Computed values

Q: What does r2SCAN-L give for Sc3Ru2Ir (P4/mmm, tetragonal)?
A: The DOS within ~0.2 eV of EF is 0.574 states/eV per atom.

Q: What does DFT-PBEsol give for Se substituting for Si in 2H-SiC (P63mc) (1 in 18)?
A: The substitutional energy is 5.89 eV.

Q: What does DFT-r2SCAN give for NbAu5 (P2/m)?
A: The atomic volume is 17.6 A^3/atom.

Task: estimate the MS-B86bl result for a (100) surface slab of TiPd (about 11 Å thick, with Ni for the outermost Pd).
Answer: DOS within ~0.2 eV of EF 1.133 states/eV per atom

Q: What does r2SCAN+rVV10 give for SnSiS3 (R3c, rhombohedral) (remark: doubtful)?
A: The harmonic mean of the directional hole effective masses is 0.358 m0.

Task: estimate the PBEsol+DMFT result for Sn substituting for Si (Sn_Si) in LaMn2BSi2 (P4/mmm, tetragonal) (1 in 8).
Answer: largest paramagnetic-state d-shell local moment at long times 0.761 μB and instantaneous d-shell moment (maximum over sites) 2.022 μB

Task: estimate the vdW-DF-cx result for a neutral O interstitial defect (O_i) in Zr2Ti5NiSi8 (Pm, monoclinic) (32-atom cell, from the pure elements) (remark: doubtful: it includes the strain energy of another functional's geometry).
Answer: E_form -2.45 eV

Task: estimate the DFT-r2SCAN result for ScGeSe (P4/nmm, tetragonal).
Answer: cell length a 3.694 Å, length of lattice vector c 8.628 Å, D_calc 5.545 g/cc, mean NN distance 2.696 Å and minimum atomic pair distance r_min 2.612 Å